DFT results

We ran vdW-DF3-opt1 on SrCaP4 (C2) (at 3 GPa) (remark: doubtful: the k-mesh, or the interpolation on it, may be too coarse) and found that its density of states N(E) averaged over approximately E_F ± 0.2 eV is 0.265 states/eV per atom.
When Cr₆Al₂O (P3̄m1, no. 164) is calculated with PBEsol+SOC, the density of states N(E) averaged over approximately E_F ± 0.2 eV is 0.915 states/eV per atom.
We ran DFT-HSE06 on PdAuSn (F4̄3m, no. 216) and found that its density of states N(E) averaged over approximately E_F ± 0.2 eV is 0.381 states/eV per atom and its avg. Fermi velocity v_F is 11.58 10⁵ m/s.
We ran MS-B86bl on LuScSi₂ (Amm2, no. 38) and found that its density of states N(E) averaged over approximately E_F ± 0.2 eV is 0.471 states/eV per atom and its avg. Fermi velocity v_F is 4.848 10⁵ m/s.
We ran DFT-PBEsol on Co3PtNi2 (P2/m) and found that its density of states N(E) averaged over approximately E_F ± 0.2 eV is 1.136 states/eV per atom, its DOS spin polarization near E_F is -69.20 %, its Hill-averaged shear modulus G_H is 121.4 GPa, its Young's modulus (Voigt–Reuss–Hill average) is 311.3 GPa, its maximum local spin moment is 1.767 μB and its Poisson's ratio (Voigt–Reuss–Hill average) is 0.282.
When Ba2AlO4 (I4/mmm) is calculated with BEEF-vdW, the density of states N(E) averaged over approximately E_F ± 0.2 eV is 1.109 states/eV per atom, the Hill-averaged shear modulus G_H is 40.46 GPa, the Young's modulus (Voigt–Reuss–Hill average) is 104.7 GPa, the single-crystal elastic constant C11 is 133.0 GPa, the single-crystal elastic constant C12 is 64.16 GPa and the single-crystal elastic constant C13 is 58.75 GPa.
When NbIr₃ (Pm3̄m, no. 221) is calculated with PBEsol+D3(BJ), the density of states N(E) averaged over approximately E_F ± 0.2 eV is 0.381 states/eV per atom, the avg. Fermi velocity v_F is 6.293 10⁵ m/s, the Hill-averaged shear modulus G_H is 238.7 GPa, the Young's modulus (Voigt–Reuss–Hill average) is 589.1 GPa, the single-crystal elastic constant C11 is 603.2 GPa and the single-crystal elastic constant C12 is 252.3 GPa.
We ran OFR2 on Cu₂SnGeO₆ (Pmm2, no. 25) (-0.5% biaxial strain in the (001) plane) and found that its density of states N(E) averaged over approximately E_F ± 0.2 eV is 0.463 states/eV per atom.